First-principles data

[DFT (r2SCAN)] triclinic Zn₆S₂Te₃Se (space group P1, No. 1), external pressure of 4 GPa: hole mass (harmonic mean over directions) = 0.339 m_e
[MS-B86bl] NaCdF3 (space group Pm-3m) (remark: doubtful): hole mass (harmonic mean over directions) = 1.041 m_e
[DFT (LDA)] C24H16 (space group P21) (remark: doubtful): hole mass (harmonic mean over directions) = 3.581 m_e
[vdW-DF2] SrClI (space group C2/m), on the lattice of CaClI (remark: doubtful): hole mass (harmonic mean over directions) = 1.100 m_e
[DFT (LDA)] C4H11NO2 (space group P21/c), at 4.5 GPa: hole mass (harmonic mean over directions) = 1.495 m_e
[DFT-PBEsol] orthorhombic CsO₂Cl (space group Cmcm, No. 63): hole mass (harmonic mean over directions) = 1.981 m_e
[rev-vdW-DF2] SO3 (space group P21/c), +6.75% shear strain between [001] and [010]: hole mass (harmonic mean over directions) = 3.772 m_e, median energy of the optical transitions = 10.13 eV, energy relative to the unstrained cell = 1.668 meV/atom, shear stress = 0.600 GPa
[DFT (LDA)] triclinic C₁₄H₁₄Cl₂ZnN₂O (space group P1̄, No. 2) (remark: doubtful): hole mass (harmonic mean over directions) = 2.069 m_e
[DFT (r2SCAN)] rhombohedral Sc₂GeO₄ (space group R3̄m, No. 166), external pressure of 3 GPa: hole mass (harmonic mean over directions) = 2.288 m_e
[rev-vdW-DF2] trigonal ordered SnS₁.₅Se₀.₅ (space group P3m1, No. 156), +3% equibiaxial strain in (0001), other strain components zero: hole mass (harmonic mean over directions) = 0.669 m_e, energy relative to the unstrained cell = 18.04 meV/atom, mean in-plane stress, positive in tension = 3.807 GPa
[DFT (r2SCAN)] CdBe2S2Se (space group R3m): hole mass (harmonic mean over directions) = 0.499 m_e, shear modulus (Hill average) = 35.98 GPa, Young's modulus (Hill average) = 92.72 GPa, elastic constant C11 = 113.9 GPa, elastic constant C12 = 45.77 GPa
[DFT (r2SCAN)] monoclinic Pb₂Cd₂HgSe₅ (space group Cm, No. 8): hole mass (harmonic mean over directions) = 0.412 m_e